Simulation summary

Formula; Symmetry; Theory; Total magnetic moment per atom [μ_B/atom]
orthorhombic Na₂ZnH₄; Pmn2₁, #31; DFT (PBE); 0.0
tetragonal Pd₂InAs; P4/mmm, #123; r2SCAN meta-GGA; 0.0
triclinic CsGaSi₂S₆; P1, #1; DFT (PBE); 0.0
Ruddlesden-Popper strontium orthotitanate; -; r2SCAN+U; 0.0
monoclinic Y-114 (BaYCo₄O₇); Cm, #8; r2SCAN+U; 0.1
orthorhombic strontium bromide (SrBr₂); Pnnm, #58; r2SCAN meta-GGA; 0.0
orthorhombic Ba₂CrO₄; Pnma, #62; r2SCAN+U; 0.0
cubic SiB₄CO₆; F4̄3m, #216; r2SCAN meta-GGA; 0.0
monoclinic SrCdSb₂; C2/m, #12; r2SCAN+rVV10; 0.0
monoclinic CuAuI₄; P2/c, #13; HSE06 hybrid DFT; 0.0
cubic Rb₃LuCl₆; Fm3̄m, #225; DFT (PBE); 0.0
KRh3B2; P6/mmm; r2SCAN meta-GGA; 0.0
LiAsTe2; I41/amd; r2SCAN+rVV10; 0.0
hexagonal HfPtGa; P6₃/mmc, #194; r2SCAN meta-GGA; 0.0
rhombohedral Mn₃VO₆; R3, #146; r2SCAN+U; 0.4
tetragonal beryllium fluoride (BeF₂); I4̄2d, #122; DFT (PBE); 0.0